First-principles data

We ran SCAN+rVV10 on CaAgAuSiS$_4$ [C2] (remark: doubtful: it includes the strain energy of another functional's geometry) and found that its formation energy referenced to the I222 phases of CaAu$_2$SiS$_4$ and CaAg$_2$SiS$_4$ is 8.127 meV/atom.
We ran PET-OMAD-S (machine-learned potential) on Ca2AgAu3Si2S8 [P2] (remark: doubtful: the cell and its end members may not have kept one structure) and found that its formation energy referenced to the I222 phases of CaAu$_2$SiS$_4$ and CaAg$_2$SiS$_4$ is 7.456 meV/atom.